First-principles data

BaSi₂P₂ (space group P4₂mc, tetragonal), temp. 300 K
functional: r2SCAN
κ_lat (a axis): 3.3 W/m-K
lattice thermal conductivity along the b axis: 3.3 W/m-K
lattice thermal conductivity along [001]: 3.5 W/m-K

2H-NbSe2 (space group P63/mmc)
functional: r2SCAN+rVV10
Nb root mean square displacement (1D RMSD) at 298 K: 0.077 Å
Se root mean square displacement (1D RMSD) at 298 K: 0.084 Å

In₂Mg₅ (space group Ibam, orthorhombic)
functional: r2SCAN
T_c (μ* = 0.10): 0.37 K
T_c (μ* = 0.16): 0.00 K

BiBa₄PO (space group I4mm, tetragonal)
functional: HSE06 + spin-orbit coupling
σ/τ at zero doping and T = 600 K: 0.0036 ×10¹⁸ per Ω m s
σ/τ at zero doping and T = 900 K: 0.058 ×10¹⁸ per Ω m s